Simulation summary

| Compound | Space group | System | Method | Computed energy gap of the photodiode's absorbing layer [eV] |
|---|---|---|---|---|
| ordered Ga0.25Al0.75N | No. 31 | wavelength: 193, thickness: 2000, diameter: 80, bias: 5, gap: HSE06, bands: semilocal | HSE06, with r2SCAN's spin-orbit correction | 4.96 |